compound; case; method; remark; result
clean InAs(001)(2×4)-β2; reaction PH2C(CH3)3(g) → PHC(CH3)3* + H* (dissociative adsorption) at the two atoms of one dimer (bare As and bare As), the dimer is a top one, 2.96 nm² cell; RPBE//r2SCAN+rVV10; "not checked against measurements; the adsorbed state is at another site"; E_ads before reaction (negative = bound) -0.20 eV
hydroxylated cubic bixbyite In2O3(111) with 3.4 bridging OH groups per nm²; "reaction O-Sn(iPr)(NMe2)2* + H2O → O-Sn(iPr)(NMe2)(OH)* + HNMe2 (co-reactant's ligand exchange; following O-H* + Sn(iPr)(NMe2)3 → O-Sn(iPr)(NMe2)2* + HNMe2; the grafted Sn is bonded to one O of the surface), 1.78 nm² cell"; HSE06-D3(BJ)//r2SCAN+rVV10; not checked against measurements; "E_ads before reaction (negative = bound) -0.71 eV; net reaction energy including product desorption, from separated reactants to separated products 0.19 eV; reaction energy from separated reactants to separated products, best site found -0.10 eV; pre-desorption reaction energy, from separated reactants to adsorbed products -1.13 eV; energy of desorption of the gaseous product 1.32 eV"
amorphous Al2O3 with 7.2 F per nm²; ligand transfer F* + SiBr4 → Br* + SiFBr3, which hands Br to a top Al atom (originally bonded to 2 O and 2 F), 1.11 nm² cell; RPBE//r2SCAN+rVV10; "not checked against measurements; one patch of a glass that a learned potential made; the surface is metastable, as it has a lower form"; "E_ads before reaction (negative = bound) 0.19 eV; reaction energy ΔE = E(separated products) − E(separated reactants) -0.14 eV; energy of the adsorbed product state with respect to the separated reactants 0.11 eV; ΔE_des of the gaseous product -0.25 eV"
fluorinated beta-Ga2O3(010), 11.6 F/nm²; "ligand transfer F* + TiCl4 → Cl* + TiFCl3, which hands Cl to a top Ga atom (originally bonded to 3 F and 2 O; already with 2 Cl in place of as many F), 1.37 nm² cell"; RPBE//r2SCAN+rVV10; "not checked against measurements; the surface is metastable, as it has a lower form"; E_ads before reaction (negative = bound) 0.15 eV